First-principles data

With r²SCAN, we obtain for LaPd2SiP [I4mm] an interband part of Im ε(ω) at a photon energy of 0.5 eV of 17, an interband part of Im ε(ω) at a photon energy of 0.75 eV of 22, an interband part of Im ε(ω) at a photon energy of 1 eV of 19, an interband part of Im ε(ω) at a photon energy of 1.25 eV of 16, an interband part of Im ε(ω) at a photon energy of 1.5 eV of 14 and an interband part of Im ε(ω) at a photon energy of 2 eV of 13.
With r²SCAN, we obtain for Mg<sub>4</sub>IrZn [#140] an interband part of Im ε(ω) at a photon energy of 0.5 eV of 29, an interband part of Im ε(ω) at a photon energy of 0.75 eV of 34, an interband part of Im ε(ω) at a photon energy of 1 eV of 29, an interband part of Im ε(ω) at a photon energy of 1.25 eV of 24, an interband part of Im ε(ω) at a photon energy of 1.5 eV of 18 and an interband part of Im ε(ω) at a photon energy of 2 eV of 13.
Calculations on La<sub>3</sub>NiAl<sub>3</sub>Sn<sub>2</sub> [#189] with r²SCAN yield an interband part of Im ε(ω) at a photon energy of 0.5 eV of 21, an interband part of Im ε(ω) at a photon energy of 0.75 eV of 21, an interband part of Im ε(ω) at a photon energy of 1 eV of 21, an interband part of Im ε(ω) at a photon energy of 1.25 eV of 24, an interband part of Im ε(ω) at a photon energy of 1.5 eV of 28 and an interband part of Im ε(ω) at a photon energy of 2 eV of 23.
With r²SCAN, we obtain for Ta2Ru5B2P [P4/mbm] an interband part of Im ε(ω) at a photon energy of 3 eV of 24 and an interband part of Im ε(ω) at a photon energy of 5 eV of 17.
With r²SCAN, we obtain for NiAs-type RhBi [#194] an interband part of Im ε(ω) at a photon energy of 3 eV of 14 and an interband part of Im ε(ω) at a photon energy of 5 eV of 7.7.
Calculations on ScMgAl<sub>2</sub> [#123] with r²SCAN yield an interband part of Im ε(ω) at a photon energy of 3 eV of 14 and an interband part of Im ε(ω) at a photon energy of 5 eV of 10.
With r²SCAN, we obtain for Sc<sub>2</sub>PdAg [#123] an interband part of Im ε(ω) at a photon energy of 0.5 eV of 25, an interband part of Im ε(ω) at a photon energy of 0.75 eV of 11, an interband part of Im ε(ω) at a photon energy of 1 eV of 9.6, an interband part of Im ε(ω) at a photon energy of 1.25 eV of 7.1, an interband part of Im ε(ω) at a photon energy of 1.5 eV of 5.9 and an interband part of Im ε(ω) at a photon energy of 2 eV of 5.3.
Calculations on Ca<sub>3</sub>Ga<sub>2</sub>Ge<sub>3</sub> [#63] with r²SCAN yield an interband part of Im ε(ω) at a photon energy of 3 eV of 17 and an interband part of Im ε(ω) at a photon energy of 5 eV of 7.2.
With r²SCAN, we obtain for Y2Ni3AgGe4 [P-4m2] an interband part of Im ε(ω) at a photon energy of 0.5 eV of 35, an interband part of Im ε(ω) at a photon energy of 0.75 eV of 32, an interband part of Im ε(ω) at a photon energy of 1 eV of 28, an interband part of Im ε(ω) at a photon energy of 1.25 eV of 23, an interband part of Im ε(ω) at a photon energy of 1.5 eV of 18 and an interband part of Im ε(ω) at a photon energy of 2 eV of 12.
With r²SCAN, we obtain for Y2Au4Zn3Al [P-4m2] an interband part of Im ε(ω) at a photon energy of 0.5 eV of 136, an interband part of Im ε(ω) at a photon energy of 0.75 eV of 74, an interband part of Im ε(ω) at a photon energy of 1 eV of 38, an interband part of Im ε(ω) at a photon energy of 1.25 eV of 28, an interband part of Im ε(ω) at a photon energy of 1.5 eV of 15 and an interband part of Im ε(ω) at a photon energy of 2 eV of 9.0.
Calculations on BaLaNi<sub>2</sub> [#38] with r²SCAN yield an interband part of Im ε(ω) at a photon energy of 0.5 eV of 59, an interband part of Im ε(ω) at a photon energy of 0.75 eV of 39, an interband part of Im ε(ω) at a photon energy of 1 eV of 31, an interband part of Im ε(ω) at a photon energy of 1.25 eV of 25, an interband part of Im ε(ω) at a photon energy of 1.5 eV of 21 and an interband part of Im ε(ω) at a photon energy of 2 eV of 17.
Calculations on Y<sub>2</sub>ScZnO [#123] with r²SCAN yield an interband part of Im ε(ω) at a photon energy of 3 eV of 8.6 and an interband part of Im ε(ω) at a photon energy of 5 eV of 5.0.
Calculations on YPt<sub>3</sub>Si [#99] with r²SCAN yield an interband part of Im ε(ω) at a photon energy of 0.5 eV of 19, an interband part of Im ε(ω) at a photon energy of 0.75 eV of 20, an interband part of Im ε(ω) at a photon energy of 1 eV of 34, an interband part of Im ε(ω) at a photon energy of 1.25 eV of 39, an interband part of Im ε(ω) at a photon energy of 1.5 eV of 34 and an interband part of Im ε(ω) at a photon energy of 2 eV of 21.
Calculations on EuPd<sub>2</sub>P<sub>2</sub> [#139] with r²SCAN yield an interband part of Im ε(ω) at a photon energy of 0.5 eV of 62, an interband part of Im ε(ω) at a photon energy of 0.75 eV of 33, an interband part of Im ε(ω) at a photon energy of 1 eV of 14, an interband part of Im ε(ω) at a photon energy of 1.25 eV of 11, an interband part of Im ε(ω) at a photon energy of 1.5 eV of 13 and an interband part of Im ε(ω) at a photon energy of 2 eV of 15.
Calculations on Ba<sub>3</sub>In<sub>8</sub>Al<sub>3</sub> [#12] with r²SCAN yield an interband part of Im ε(ω) at a photon energy of 3 eV of 13 and an interband part of Im ε(ω) at a photon energy of 5 eV of 3.8.
Calculations on discandium carbide [#166] with r²SCAN yield an interband part of Im ε(ω) at a photon energy of 3 eV of 5.7 and an interband part of Im ε(ω) at a photon energy of 5 eV of 6.5.
Calculations on Ta<sub>5</sub>Mn<sub>4</sub>Rh [#123] with r²SCAN yield an interband part of Im ε(ω) at a photon energy of 0.5 eV of 64, an interband part of Im ε(ω) at a photon energy of 0.75 eV of 47, an interband part of Im ε(ω) at a photon energy of 1 eV of 24, an interband part of Im ε(ω) at a photon energy of 1.25 eV of 25, an interband part of Im ε(ω) at a photon energy of 1.5 eV of 26 and an interband part of Im ε(ω) at a photon energy of 2 eV of 31.
Calculations on CaGaAl [P63mc] with r²SCAN yield an interband part of Im ε(ω) at a photon energy of 3 eV of 16 and an interband part of Im ε(ω) at a photon energy of 5 eV of 4.8.
Calculations on YCoRu<sub>2</sub>C [#123] with r²SCAN yield an interband part of Im ε(ω) at a photon energy of 3 eV of 18 and an interband part of Im ε(ω) at a photon energy of 5 eV of 12.
Calculations on Ra2AgO3 [Immm] with r²SCAN yield an interband part of Im ε(ω) at a photon energy of 0.5 eV of 0.00, an interband part of Im ε(ω) at a photon energy of 0.75 eV of 0.00, an interband part of Im ε(ω) at a photon energy of 1 eV of 0.00, an interband part of Im ε(ω) at a photon energy of 1.25 eV of 0.01, an interband part of Im ε(ω) at a photon energy of 1.5 eV of 0.11 and an interband part of Im ε(ω) at a photon energy of 2 eV of 0.94.
With r²SCAN, we obtain for V<sub>2</sub>CoNi [#123] an interband part of Im ε(ω) at a photon energy of 0.5 eV of 55, an interband part of Im ε(ω) at a photon energy of 0.75 eV of 47, an interband part of Im ε(ω) at a photon energy of 1 eV of 49, an interband part of Im ε(ω) at a photon energy of 1.25 eV of 46, an interband part of Im ε(ω) at a photon energy of 1.5 eV of 37 and an interband part of Im ε(ω) at a photon energy of 2 eV of 31.
Calculations on BaMgAg<sub>2</sub>In<sub>2</sub> [#164] with r²SCAN yield an interband part of Im ε(ω) at a photon energy of 0.5 eV of 24, an interband part of Im ε(ω) at a photon energy of 0.75 eV of 38, an interband part of Im ε(ω) at a photon energy of 1 eV of 20, an interband part of Im ε(ω) at a photon energy of 1.25 eV of 13, an interband part of Im ε(ω) at a photon energy of 1.5 eV of 16 and an interband part of Im ε(ω) at a photon energy of 2 eV of 14.
Calculations on ScRuGa<sub>3</sub> [#221] with r²SCAN yield an interband part of Im ε(ω) at a photon energy of 3 eV of 13 and an interband part of Im ε(ω) at a photon energy of 5 eV of 11.
Calculations on Pt<sub>4</sub>GaGe [#123] with r²SCAN yield an interband part of Im ε(ω) at a photon energy of 0.5 eV of 19, an interband part of Im ε(ω) at a photon energy of 0.75 eV of 28, an interband part of Im ε(ω) at a photon energy of 1 eV of 35, an interband part of Im ε(ω) at a photon energy of 1.25 eV of 32, an interband part of Im ε(ω) at a photon energy of 1.5 eV of 28 and an interband part of Im ε(ω) at a photon energy of 2 eV of 22.